WMoS₄ [P-6m2], under biaxial strain of -2.4% in the (0001) plane / vdW-DF / average electron effective mass 0.67 m₀